DD-PBE0 on HSE06 geometries gives Cr_Si in β-trisilicon tetranitride (charge -1, spin 3/2, about Cs symmetry, nucleus: N with 2 Si at 1.70 Å and 1 Cr at 1.89 Å, 1.89 Å from the atom with the most spin) a ¹⁴N isotropic hyperfine coupling constant of -5.00 MHz, an axial part b of the ¹⁴N hyperfine interaction (A∥ = a_iso + 2b) of -0.28 MHz, a ¹⁴N quadrupole coupling constant e²qQ/h of -1.59 MHz and a spin-up minus spin-down electron count in the atom's Voronoi cell of 0.022 electrons.
HSE06 on r²SCAN geometries gives an O atom (bonded to 2 In and 1 Ga; 3.21 Å from the defect) at interstitial H (charge -1; as a hydroxyl; nearest metals Ga at 2.4 Å, In at 2.8 Å, In at 2.9 Å, In at 3.1 Å and Ga at 3.1 Å) in amorphous In-Ga-Zn-O (In:Ga:Zn = 3:2:1) (remark: such values missed their lab check; a learned potential made the glass; metals trap two of the electrons, and in HSE06 such forms are almost never as stable as charge +1; includes a lasting rearrangement of the glass) a ¹⁷O quadrupole coupling constant (C_Q) of 5.77 MHz.
rev-vdW-DF2 gives CH3C(CH2)N/Mo(321) a net adsorbate charge (Bader partitioning of the electron density) of -1.29 e, an adsorption-induced work function change at a coverage of one adsorbate per 1.11 nm² of -0.38 eV and an ω_max of the adsorbate (harmonic) of 2996 cm⁻¹.
PBE0-D3(BJ) predicts that the gas-phase reaction Ga(NCO)3 → Ga(NCO)2 + NCO (remark: not checked against measurements) has a DH_298 (bond dissociation enthalpy) of 402.0 kJ/mol and a reaction entropy ΔS_r (298 K, 1 bar) of 168 J/(mol K).